Calculated properties

Crystal; System; Functional; Remark; Result
bare Si(100), with buckled dimers (p(2×2)); "B atom (in BF2; bonded to 2 F, and to Si of the surface) of reacted BF3 (split into BF2 (on Si) and F (on Si)), coverage 0.85 per nm²"; r²SCAN ΔSCF on r²SCAN+rVV10 geometries; "not checked against measurements; other products may be lower"; initial-state contribution to the B 1s core-level shift relative to B bonded to 3 F in gas-phase BF3 -1.37 eV
bare (0001) β-Si3N4; B atom (bonded to 3 Cl, and to N of the surface) of intact adsorbed BCl3, adsorbate coverage of 0.67 per nm²; r²SCAN ΔSCF on r²SCAN+rVV10 geometries; "not checked against measurements; the surface is metastable, as it has a lower form; at best metastable, as a reacted form is lower"; initial-state contribution to the B 1s core-level shift relative to B bonded to 3 Cl in gas-phase BCl3 1.34 eV